We ran PBE+D3(BJ) on BiVS4 (bismuth vanadium sulfide) (P2/m) and found that its magnetic moment is 0.02 μB/atom.

When the Mn-Ru-Ni-Al compound MnRu2NiAl4 (Cmmm) is calculated with RPBE, the magnetic moment is 0.27 μB/atom.

When La2RuGaO6 (P4/mmm) is calculated with GGA-PBE, the magnetic moment is 0.07 μB/atom.

We ran r²SCAN on Co3Cu3Cd2N2 (cobalt copper cadmium nitride) (P-4m2) (+2.4% isotropic strain within the (001) plane) and found that its magnetic moment is 0.30 μB/atom.

When Sc2Ni2N3Cl3 (P-6m2) is calculated with GGA-PBE, the magnetic moment is 0.24 μB/atom.

When VW2NbS8 (vanadium tungsten niobium sulfide) (Pmm2) is calculated with LDA, the magnetic moment is 0.00 μB/atom.

When alpha-manganese sulfide (Fm-3m) is calculated with GGA-PBEsol (remark: not the ground state), the magnetic moment is 2.21 μB/atom.

We ran GGA-PBE on ReCoB (rhenium cobalt boride) (Pnma) and found that its magnetic moment is 0.00 μB/atom.

When the Y-Co-Ni-Ga compound YCo4Ni2Ga6 (Immm) is calculated with GGA-PBE, the magnetic moment is 0.00 μB/atom.

Experimentally, Fe (Im-3m) has a saturation moment per atom of 2.22 μB (ground state). When iron (Im-3m) (Fmmm symmetry prior to relaxation) is calculated with LDA, the magnetic moment is 1.96 μB/atom.

When CaCo4Ga8 (I4/mmm) is calculated with GGA-PBE, the magnetic moment is 0.00 μB/atom.

We ran vdW-DF-cx on cubic perovskite KNiF3 (Pm-3m) (-1.5% biaxial strain in the (001) plane) and found that its magnetic moment is 0.00 μB/atom.

We ran GGA-PBE on HfVGe2 (R-3m) and found that its magnetic moment is 0.18 μB/atom.

When HfVPtTe6 (P3m1) (+1.5% biaxial strain in the (0001) plane, other dimensions held) is calculated with PBE+D3(BJ), the magnetic moment is 0.17 μB/atom.

When the Ti-Fe compound Ti3Fe5 (Im-3m) (-3% isotropic strain within the (001) plane) is calculated with r²SCAN (remark: doubtful), the magnetic moment is 0.72 μB/atom.

When Gd3Ir4As4 (gadolinium iridium arsenide) (I-43m) is calculated with PBE+U, the magnetic moment is 1.99 μB/atom.

We ran r²SCAN on Mn4O3F5 (Imm2) and found that its magnetic moment is 1.42 μB/atom.

We ran PW91 on Fe4C (iron carbide) (Pm-3m) (cell parameters taken from Fe4N) and found that its magnetic moment is 1.52 μB/atom.

We ran GGA-PBE on WVO4 (Cmmm) (+1% biaxial strain in the (010) plane) and found that its magnetic moment is 0.37 μB/atom.

We ran GGA-PBEsol on Na2NiO2 (P-3m1) and found that its magnetic moment is 0.25 μB/atom.

When the Ir-Ni-Cu compound IrNiCu (Fmm2) is calculated with GGA-PBE (remark: doubtful), the magnetic moment is 0.26 μB/atom.

When NaCuVN2 (sodium copper vanadium nitride) (P-4m2) is calculated with r²SCAN, the magnetic moment is 0.20 μB/atom.

As measured, unstrained Mn3SnC (perovskite, Pm-3m) has a saturation moment per atom of 0.42 μB (ferromagnetic, per Mn atom). When Mn3SnC (Pm-3m) (+1% biaxial strain in the (001) plane) is calculated with LAK, the magnetic moment is 1.78 μB/atom.

When an ultrathin sheet of Cr4S3OBr4 (in-plane strain: +1%, biaxial) is calculated with PBE+U, the magnetic moment is 1.00 μB/atom.